TiFeCo₂Al₂ [P3̄m1, #164]
functional: r²SCAN
net spin moment: 0.0 Bohr magnetons per atom

Zr₃TiNi₂ [Fmm2, #42]
functional: r²SCAN
net spin moment: 0.1 Bohr magnetons per atom

LiSrP [P6₃/mmc, #194]
functional: r2SCANh
net spin moment: 0.0 Bohr magnetons per atom

La₂Os₂I [P6₃/mmc, #194]
functional: PBE
net spin moment: 0.0 Bohr magnetons per atom